First-principles data

formula; system; theory; remark; E_t − E_v (-1/-2), 4H-SiC [eV]
carbon substituted for silicon near the interface of SiO₂ with the (112̄0) face of 4H-SiC; layer: amorphous SiO₂, distance from interface 2: 2.1 Å, bonded atoms: 4 O; TASK; "one site in one model; includes a wider rearrangement of the stack; its rebonding leaves an atom further out short of a bond; involves a charge that breaks a bond of the interface's own; not converged with the cell's size; its depth differs with its charge; the same calculation in HSE06 missed its lab check"; 1.71